| crystal | symmetry | system | method | remark | result |
|---|---|---|---|---|---|
| diamond cubic silicon | - | carbon at an interstitial site, charge +1, spin 1/2, about C2v symmetry, nucleus: Si with 4 Si at 2.29 to 2.36 Å, 3.39 Å from the atom with the most spin, mean of 2 alike | r2SCAN on HSE06 geometries | - | local spin population from Voronoi analysis 0.040 electrons |
| β-silicon nitride | - | yttrium incorporated on the silicon sublattice, charge +1, spin 1, about Cs symmetry, nucleus: Y with 7 N at 2.20 to 2.91 Å, part of the defect, 4.05 Å from the atom with the most spin | PBEsol on HSE06 geometries | - | local spin population from Voronoi analysis 0.001 electrons |
| zinc-blende SiGe | F-43m | vacancy of Ge next to interstitial F, an ordered alloy, charge -1, spin 1, about Cs symmetry, nucleus: F with 1 Si at 1.63 Å, part of the defect, 2.84 Å from the atom with the most spin | DD-PBE0 on HSE06 geometries | - | local spin population from Voronoi analysis 0.046 electrons |
| monoclinic hafnium oxide | P2₁/c, no. 14 | tantalum at an interstitial site, charge -2, spin 1/2, about C1 symmetry, nucleus: Hf with 7 O at 2.04 to 2.28 Å, 3.5 Å from the atom with the most spin | PBEsol on HSE06 geometries | this charge is never the stable one | local spin population from Voronoi analysis 0.029 electrons |
| low quartz (silica) | - | defect pair of hafnium incorporated on the silicon sublattice and interstitial oxygen, charge -1, spin 1/2, about C1 symmetry, nucleus: Si with 5 O at 1.65 to 1.79 Å, 1.79 Å from the atom with the most spin | r2SCAN on HSE06 geometries | - | local spin population from Voronoi analysis -0.012 electrons |
| Si2N2O | Cmc21 | Ge on Si's site, charge -1, spin 1/2, about C1 symmetry, nucleus: Si with 1 O at 1.61 Å and 3 N at 1.73 to 1.75 Å, 2.99 Å from the atom with the most spin | PBEsol on HSE06 geometries | this charge is never the stable one | local spin population from Voronoi analysis 0.007 electrons |
| 4H-silicon carbide | P6₃mc, no. 186 | defect pair of phosphorus incorporated on the silicon sublattice and a silicon monovacancy, 4H polytype, charge -2, spin 1/2, on the hexagonal site of Si and the quasi-cubic site of Si, about C1 symmetry, nucleus: Si with 4 C at 1.83 to 1.91 Å, 1.83 Å from the atom with the most spin, the lower in isotropic coupling's size of 2 such | DD-PBE0 on HSE06 geometries | - | local spin population from Voronoi analysis 0.006 electrons |
| wurtzite aluminum nitride | - | carbon at an interstitial site, charge +3, spin 1/2, about C3v symmetry, nucleus: Al with 4 N at 1.81 to 1.94 Å and 1 C at 2.24 Å, 2.24 Å from the atom with the most spin, mean of 3 alike | HSE06 hybrid DFT | this charge is never the stable one; a lower, rearranged state exists | local spin population from Voronoi analysis 0.006 electrons; p-projected spin magnetization within the atom's PAW sphere -0.002 electrons; atomic d spin population ρd (PAW sphere) 0.003 electrons |
| HfSiO4 | I41/amd | vacancy of Si, charge -3, spin 1/2, about Cs symmetry, nucleus: Hf with 8 O at 2.05 to 2.26 Å, 2.05 Å from the atom with the most spin | HSE06 hybrid DFT | this charge is never the stable one | local spin population from Voronoi analysis -0.004 electrons; p-projected spin magnetization within the atom's PAW sphere 0.001 electrons; atomic d spin population ρd (PAW sphere) -0.005 electrons |
| rutile tin dioxide | P4₂/mnm, no. 136 | tin monovacancy, charge -3, spin 1/2, about C1 symmetry, nucleus: Sn with 6 O at 1.93 to 2.12 Å, 2.1 Å from the atom with the most spin | DD-PBE0 on HSE06 geometries | - | local spin population from Voronoi analysis -0.005 electrons |
| monoclinic zirconia | - | chlorine incorporated on the oxygen sublattice, charge 0, spin 1/2, on the O site with 3 Zr at a mean 2.09 Å, about C1 symmetry, nucleus: Zr with 7 O at 2.06 to 2.30 Å, 3.3 Å from the atom with the most spin | HSE06 hybrid DFT | - | local spin population from Voronoi analysis 0.021 electrons; s contribution to the site's PAW-sphere spin magnetisation 0.001 electrons; atomic d spin population ρd (PAW sphere) 0.014 electrons |
| ZB indium phosphide | - | phosphorus monovacancy, charge +2, spin 1/2, about C3v symmetry, nucleus: In with 3 P at 2.51 Å, with the most spin, mean of 3 alike | DD-PBE0 on HSE06 geometries | this charge is never the stable one | local spin population from Voronoi analysis 0.163 electrons |